DFT results

We ran DFT-PBE on hexagonal close-packed osmium ((11-20) in-plane biaxial strain of +3%, no out-of-plane cell relaxation) and found that its lowest zone-centre optic mode frequency (negative when imaginary) is 143.2 cm⁻¹. We ran rSCAN on a two-dimensional (2D) nanosheet of carbon (-0.5% in-plane uniaxial strain perpendicular to the shortest lattice vector) and found that its lowest zone-centre optic mode frequency (negative when imaginary) is 897.9 cm⁻¹. We ran DFT-PBEsol on Al$_7$P$_3$As$_2$Sb$_2$ [R3m, #160] and found that its lowest zone-centre optic mode frequency (negative when imaginary) is 34.73 cm⁻¹. When lonsdaleite germanium (uniaxial [11-20] strain of +3%, laterally clamped) is calculated with PET-OMAD-S (machine-learned potential), the lowest zone-centre optic mode frequency (negative when imaginary) is 56.02 cm⁻¹. When Rb5Cl4I [P4/mmm] (on the lattice of Cs5Cl4I) is calculated with PET-OMAD-S (machine-learned potential), the lowest zone-centre optic mode frequency (negative when imaginary) is -27.34 cm⁻¹. When Li$_2$BiGaO$_4$ [P-3m1, #164] is calculated with DFT-PBEsol, the lowest zone-centre optic mode frequency (negative when imaginary) is -135.1 cm⁻¹. We ran DFT-PBE on PbSiC2 [P3m1] (-0.5% biaxial strain in the (10-10) plane) and found that its lowest zone-centre optic mode frequency (negative when imaginary) is 136.3 cm⁻¹. We ran MACE-MPA-0 (machine-learned potential) on AgCoO2 [P63mc] and found that its lowest zone-centre optic mode frequency (negative when imaginary) is -47.88 cm⁻¹. We ran SevenNet-0+D3(BJ) (machine-learned potential) on ordered Ge$_{0.5}$Sn$_{0.5}$O$_2$ [Cmmm, #65] and found that its lowest zone-centre optic mode frequency (negative when imaginary) is 119.9 cm⁻¹. When SnTeO$_4$ [Cmmm, #65] is calculated with PET-OMat-S (machine-learned potential), the lowest zone-centre optic mode frequency (negative when imaginary) is -79.63 cm⁻¹. We ran PBE+D3(BJ) on w-BN [P63mc] (+1.5% uniaxial strain along [0001], other dimensions held) and found that its lowest zone-centre optic mode frequency (negative when imaginary) is 471.1 cm⁻¹ and its mean electronic dielectric constant ε$_∞$ is 4.633. Measurements on unstrained BN (cubic, F-43m) find an electronic permittivity of 4.5 (300 K). We ran SevenNet-l3i5 (machine-learned potential) on ordered Sn$_{0.75}$Si$_{0.25}$O$_2$ [P3m1, #156] and found that its lowest zone-centre optic mode frequency (negative when imaginary) is -180.0 cm⁻¹. When a two-dimensional (2D) nanosheet of HfW$_2$S$_3$Se$_3$ (biaxial strain ε$_∥$ = +1%) is calculated with DFT-PBEsol, the lowest zone-centre optic mode frequency (negative when imaginary) is 60.89 cm⁻¹. We ran DFT-PBE on LiInCl$_4$ [R-3m, #166] (4 GPa) and found that its lowest zone-centre optic mode frequency (negative when imaginary) is -60.90 cm⁻¹. We ran PET-OMAD-S (machine-learned potential) on ordered Nb$_{0.25}$Ta$_{0.75}$Si [Pmm2, #25] and found that its lowest zone-centre optic mode frequency (negative when imaginary) is 51.64 cm⁻¹. When Na$_2$MgSn [P6$_3$/mmc, #194] (+3% equibiaxial strain in (0001)) is calculated with DFT-PBEsol, the lowest zone-centre optic mode frequency (negative when imaginary) is 45.66 cm⁻¹. When barium aluminum tantalate [P4/mmm, #123] is calculated with MACE-MPA-0 (machine-learned potential), the lowest zone-centre optic mode frequency (negative when imaginary) is 56.89 cm⁻¹. We ran DFT (LDA) on rutile-type vanadium(II) fluoride (+1% equibiaxial strain in (001)) (remark: doubtful) and found that its lowest zone-centre optic mode frequency (negative when imaginary) is -54.65 cm⁻¹. When Hg$_3$Se$_2$Te [P-3m1, #164] is calculated with PET-OMat-S (machine-learned potential), the lowest zone-centre optic mode frequency (negative when imaginary) is -72.04 cm⁻¹. When InGaPAs [P-4m2] (-1.2% biaxial strain in the (110) plane) is calculated with GFN1-xTB (tight binding), the lowest zone-centre optic mode frequency (negative when imaginary) is 35.81 cm⁻¹. We ran DFT-PBEsol on Ge$_3$Zr$_2$TiO$_9$ [Amm2, #38] and found that its lowest zone-centre optic mode frequency (negative when imaginary) is -217.3 cm⁻¹. We ran PET-OMAD-S (machine-learned potential) on a two-dimensional (2D) nanosheet of SnSSe (biaxial strain ε$_∥$ = +1%) and found that its lowest zone-centre optic mode frequency (negative when imaginary) is 133.8 cm⁻¹. When mercury sulfide [P3$_2$21, #154] (constrained to the HgSe lattice) is calculated with PET-OMat-S (machine-learned potential), the lowest zone-centre optic mode frequency (negative when imaginary) is 32.89 cm⁻¹. We ran RPBE on C15 SrPd$_2$ (constrained to the SrRh$_2$ lattice) and found that its lowest zone-centre optic mode frequency (negative when imaginary) is 82.09 cm⁻¹.